When a sheet of CrSeI (space group No. 11) (layer count 1) is calculated with r2SCAN, the hole eff. mass (directional harmonic avg.) is 1.225 mₑ and the highest spin magnetic moment among all atomic sites is 3.221 μ_B.